Simulation summary

compound & space group & theory & result \\
\hline
Cd2Os(CN)6 & #162 & r²SCAN shifted to the HSE06 gap & refractive index at long wavelengths 1.99; electronic permittivity 3.95; refractive index at 589 nm 2.05; birefringence at long wavelengths 0.142; birefringence at 589 nm 0.163; Abbe number 20 \\
ZrV(PO4)3 & #161 & r²SCAN shifted to the HSE06 gap & refractive index at long wavelengths 1.97; electronic permittivity 3.88; refractive index at 589 nm 2.17; birefringence at long wavelengths 0.061; birefringence at 589 nm 0.098; onset of direct absorption at 1 per μm 2.64 eV \\
C12H12BiCl3N2 & #2 & r²SCAN+rVV10 shifted to the HSE06 gap & refractive index at long wavelengths 1.83; electronic permittivity 3.36; refractive index at 589 nm 1.88; birefringence at long wavelengths 0.191; birefringence at 589 nm 0.209; Abbe number 24 \\
MgGe2VO6 & #14 & r²SCAN+U shifted to the HSE06 gap & refractive index at long wavelengths 1.86; electronic permittivity 3.44; refractive index at 589 nm 1.88; birefringence at long wavelengths 0.044; birefringence at 589 nm 0.040; onset of direct absorption at 1 per μm 1.68 eV \\
Rb4OTe & Cmcm & r²SCAN+rVV10 shifted to the HSE06 gap & refractive index at long wavelengths 1.90; electronic permittivity 3.61; refractive index at 589 nm 2.03; birefringence at long wavelengths 0.064; birefringence at 589 nm 0.108; onset of direct absorption at 1 per μm 2.36 eV \\
Sr4GaTaO8 & #65 & r²SCAN shifted to the HSE06 gap & refractive index at long wavelengths 1.92; electronic permittivity 3.69; refractive index at 589 nm 1.96; birefringence at long wavelengths 0.004; birefringence at 589 nm 0.002; Abbe number 39 \\
CsCuIBr6 & P1 & r²SCAN+rVV10 shifted to the HSE06 gap & refractive index at long wavelengths 2.23; electronic permittivity 4.95; refractive index at 589 nm 2.66; birefringence at long wavelengths 0.759; birefringence at 589 nm 1.109; onset of direct absorption at 1 per μm 2.07 eV \\
C14H9Cl3N2 & #2 & r²SCAN+rVV10 shifted to the HSE06 gap & refractive index at long wavelengths 1.85; electronic permittivity 3.41; refractive index at 589 nm 1.90; birefringence at long wavelengths 0.269; birefringence at 589 nm 0.307; Abbe number 21 \\
Na3Ag3CuF8 & #12 & r²SCAN shifted to the HSE06 gap & refractive index at long wavelengths 1.54; electronic permittivity 2.38; refractive index at 589 nm 1.56; birefringence at long wavelengths 0.016; birefringence at 589 nm 0.018; Abbe number 46 \\
C3H16F7N & P63 & r²SCAN+rVV10 shifted to the HSE06 gap & refractive index at long wavelengths 1.38; electronic permittivity 1.91; refractive index at 589 nm 1.39; birefringence at long wavelengths 0.036; birefringence at 589 nm 0.036; Abbe number 100 \\
CsCr2Cl6 & #162 & r²SCAN+U+rVV10 shifted to the HSE06 gap & refractive index at long wavelengths 2.38; electronic permittivity 5.66; refractive index at 589 nm 1.80; birefringence at long wavelengths 1.438; birefringence at 589 nm 0.214; onset of direct absorption at 1 per μm 0.56 eV \\
V3O2(BO3) & #18 & r²SCAN+U shifted to the HSE06 gap & refractive index at long wavelengths 2.53; electronic permittivity 6.39; refractive index at 589 nm 1.89; birefringence at long wavelengths 0.611; birefringence at 589 nm 0.151; onset of direct absorption at 1 per μm 1.27 eV \\
NaPtAtO6 & #149 & r²SCAN shifted to the HSE06 gap & refractive index at long wavelengths 2.51; electronic permittivity 6.28; refractive index at 589 nm 3.40; birefringence at long wavelengths 0.630; birefringence at 589 nm 1.595; onset of direct absorption at 1 per μm 2.22 eV \\
SrZn(OH)4·H2O & #2 & r²SCAN shifted to the HSE06 gap & refractive index at long wavelengths 1.56; electronic permittivity 2.44; refractive index at 589 nm 1.57; birefringence at long wavelengths 0.020; birefringence at 589 nm 0.021; Abbe number 60 \\
CsNaHgS2 & #67 & r²SCAN+rVV10 shifted to the HSE06 gap & refractive index at long wavelengths 2.07; electronic permittivity 4.28; refractive index at 589 nm 2.16; birefringence at long wavelengths 0.180; birefringence at 589 nm 0.211; Abbe number 15 \\
KNaFeCl4 & #4 & r²SCAN+U+rVV10 shifted to the HSE06 gap & refractive index at long wavelengths 1.65; electronic permittivity 2.74; refractive index at 589 nm 1.68; birefringence at long wavelengths 0.014; birefringence at 589 nm 0.015; Abbe number 38 \\
KPdPaTe3 & #63 & r²SCAN+rVV10 shifted to the HSE06 gap & refractive index at long wavelengths 3.15; electronic permittivity 9.90; refractive index at 589 nm 3.53; birefringence at long wavelengths 0.678; birefringence at 589 nm 0.672; onset of direct absorption at 1 per μm 1.44 eV \\
K3MoF7 & #8 & r²SCAN+U shifted to the HSE06 gap & refractive index at long wavelengths 1.48; electronic permittivity 2.19; refractive index at 589 nm 1.49; birefringence at long wavelengths 0.010; birefringence at 589 nm 0.011; Abbe number 57 \\
CsYCuCl5 & #15 & r²SCAN+rVV10 shifted to the HSE06 gap & refractive index at long wavelengths 1.73; electronic permittivity 3.01; refractive index at 589 nm 1.77; birefringence at long wavelengths 0.048; birefringence at 589 nm 0.059; Abbe number 28 \\
Cu3Zn(P2O7)2 & P21/c & r²SCAN shifted to the HSE06 gap & refractive index at long wavelengths 1.72; electronic permittivity 2.95; refractive index at 589 nm 1.74; birefringence at long wavelengths 0.056; birefringence at 589 nm 0.062; Abbe number 41 \\
BaMg2V2O8 & #142 & r²SCAN shifted to the HSE06 gap & refractive index at long wavelengths 1.98; electronic permittivity 3.91; refractive index at 589 nm 2.02; birefringence at long wavelengths 0.039; birefringence at 589 nm 0.042; Abbe number 30 \\
Tl2Se3 & C2/c & r²SCAN+rVV10 shifted to the HSE06 gap & refractive index at long wavelengths 3.66; electronic permittivity 13.4; refractive index at 589 nm 5.15; birefringence at long wavelengths 0.840; birefringence at 589 nm 2.797; onset of direct absorption at 1 per μm 1.40 eV \\
Mg2BiH & #62 & r²SCAN shifted to the HSE06 gap + SOC & refractive index at long wavelengths 3.61; electronic permittivity 13.0; refractive index at 589 nm 4.74; birefringence at long wavelengths 0.236; birefringence at 589 nm 0.638; onset of direct absorption at 1 per μm 1.20 eV \\
Tl2Cr2GeS6 & C2/m & r²SCAN shifted to the HSE06 gap & refractive index at long wavelengths 3.00; electronic permittivity 9.00; refractive index at 589 nm 3.65; birefringence at long wavelengths 0.043; birefringence at 589 nm 0.158; onset of direct absorption at 1 per μm 1.79 eV \\
Ca2PbUS6 & #146 & r²SCAN+rVV10 shifted to the HSE06 gap & refractive index at long wavelengths 2.69; electronic permittivity 7.23; refractive index at 589 nm 3.35; birefringence at long wavelengths 0.030; birefringence at 589 nm 0.212; onset of direct absorption at 1 per μm 1.86 eV \\
C8H9N3O3 & #4 & r²SCAN+rVV10 shifted to the HSE06 gap & refractive index at long wavelengths 1.77; electronic permittivity 3.14; refractive index at 589 nm 1.82; birefringence at long wavelengths 0.110; birefringence at 589 nm 0.119; onset of direct absorption at 1 per μm 3.81 eV \\
LiYb2Cl5 & #15 & r²SCAN shifted to the HSE06 gap & refractive index at long wavelengths 1.83; electronic permittivity 3.33; refractive index at 589 nm 1.86; birefringence at long wavelengths 0.020; birefringence at 589 nm 0.023; Abbe number 29 \\
Sm2TbYN4 & #10 & r²SCAN shifted to the HSE06 gap & refractive index at long wavelengths 3.27; electronic permittivity 10.7; refractive index at 589 nm 2.82; birefringence at long wavelengths 0.014; birefringence at 589 nm 0.011; onset of direct absorption at 1 per μm 0.98 eV \\
GdCm(PO4)2 & #119 & r²SCAN shifted to the HSE06 gap & refractive index at long wavelengths 1.71; electronic permittivity 2.92; refractive index at 589 nm 1.72; birefringence at long wavelengths 0.062; birefringence at 589 nm 0.064; Abbe number 90 \\
hexagonal delafossite CuScO2 & - & r²SCAN shifted to the HSE06 gap & refractive index at long wavelengths 2.19; electronic permittivity 4.81; refractive index at 589 nm 2.30; birefringence at long wavelengths 0.158; birefringence at 589 nm 0.202; Abbe number 15 \\
Rb2Pt(OH)6 & R-3 & r²SCAN shifted to the HSE06 gap & refractive index at long wavelengths 1.74; electronic permittivity 3.02; refractive index at 589 nm 1.77; birefringence at long wavelengths 0.036; birefringence at 589 nm 0.040; Abbe number 39 \\
Ba2MgBiSb & #36 & r²SCAN shifted to the HSE06 gap + SOC & refractive index at long wavelengths 3.15; electronic permittivity 9.94; refractive index at 589 nm 3.94; birefringence at long wavelengths 0.063; birefringence at 589 nm 0.030; onset of direct absorption at 1 per μm 1.09 eV \\